DFT results

Formula, System, Functional, Remark, Transition level above valence band of Si (0/-1) [eV]
substitutional Pt on the Si site near the Si(001) surface covered with SiO₂, "located in Si, interface 1 at a distance of 3.6 Å", HSE06 hybrid DFT, one site in one model, 0.83
interstitial O near the interfaces of the Hf₀.₅Zr₀.₅O₂/SiO₂ stack on Si(001), "SiO₂ on the lower Si(001) face, interface 4, 0.1 Å into the Si, bonded to 2 Si for q = 0, to 2 Si for q = -2", TASK, one site in one model; one charge is only metastable; the defect moves or rebonds away from this site; not converged with the cell's size; the same calculation in HSE06 missed its lab check, 2.00